DFT results

Within rVV10, a neutral S vacancy (Vac_{S}) (site 2 of 8) in VW2TaS8 (P3m1, no. 156) (36-atom cell) is found to have a density of states within about 0.4 eV of the Fermi energy of 0.335 states/eV per atom, a DOS spin polarization near E_F of 0.02 % and a largest local spin magnetic moment μ_spin of 0.317 μ_B.